DFT results

With dielectric-dependent PBE0, we obtain for the Sc0.7Zr0.3O1.2N0.3/gallium nitride interface (remark: a learned potential made the glass) a computed E_g,ins of 4.365 eV.
Calculations on the SiO1.45N0.36/In2AsP interface with dielectric-dependent PBE0 (remark: a learned potential made the glass; this method failed its lab check) yield a computed E_g,ins of 7.398 eV.
With dielectric-dependent PBE0, we obtain for the Zr0.6Sm0.4O1.8/4H-SiC interface (remark: a learned potential made the glass; 4f levels left out) a computed E_g,ins of 5.752 eV.
Calculations on the Si0.9Al0.1N1.3/Ga2AsSb interface with dielectric-dependent PBE0 (remark: a learned potential made the glass; this method failed its lab check) yield a computed E_g,ins of 4.741 eV.
Calculations on amorphous Nb0.9Hf0.1O2.45 on Ge7Sn with dielectric-dependent PBE0 (remark: a learned potential made the glass; this method failed its lab check) yield a computed E_g,ins of 5.354 eV.
With dielectric-dependent PBE0, we obtain for amorphous Ga0.6Zr0.4O1.7 on 4H-SiC (remark: a learned potential made the glass) a computed E_g,ins of 5.288 eV.
With dielectric-dependent PBE0, we obtain for the lanthanum yttrium oxide/4H-SiC interface (remark: a learned potential made the glass) a computed E_g,ins of 5.386 eV.
With dielectric-dependent PBE0, we obtain for the Ta0.6Al0.4O1.8N0.2/4H-SiC interface (remark: a learned potential made the glass) a computed E_g,ins of 5.456 eV.